Calculated properties

* AgCuGa2Se4 in I-4, (101) slab, terminated by Se over Ga, Se and Ga, from the bulk band edges: HSE06 electron affinity 4.55 eV
* Sr2Nb2O7 in Cmc21, (150) surface, ending in SrO2 over Nb, from the bulk band edges: r²SCAN electron affinity 3.34 eV
* chalcopyrite silver aluminium sulfide, antisite Al on the S sublattice: DD-RSH-CAM (remark: further charges may be stable) transition level above valence band (+3/+1) 1.37 eV, transition level below conduction band (+3/+1) 2.48 eV, transition level above valence band (+1/0) 2.17 eV, transition level below conduction band (+1/0) 1.68 eV, transition level above valence band (0/-1) 2.57 eV, transition level below conduction band (0/-1) 1.28 eV
* AgAlTeS in I2_12_12_1, (011) slab, terminated by Ag over Te, from the bulk band edges: HSE06 electron affinity 3.82 eV
* calcium metasilicate-walstromite, P incorporated on the Si sublattice, Wyckoff 2i, at 0.27 0.77 0.98 in direct coordinates: DD-RSH-CAM transition level above valence band (+1/-1) 6.91 eV, transition level below conduction band (+1/-1) 1.96 eV
* BaMnPF in P4/nmm, (101) slab, terminated by P over MnF, from the bulk band edges: r²SCAN ionization energy 4.09 eV
* NaTmS2 in R-3m, (10-11) slab, terminated by a half layer of Na over S: r²SCAN (remark: 4f levels left out) filled surface states above valence top 0.12 eV, tensile surface stress averaged over directions 0.2 N/m
* gallium antimonide (GaSb), pair made of Zn incorporated on the Ga sublattice and a H interstitial: r²SCAN binding energy (positive if they attract) (Zn_Ga(-1) + H_i(+1) → Zn_Ga–H_i(0)) 0.52 eV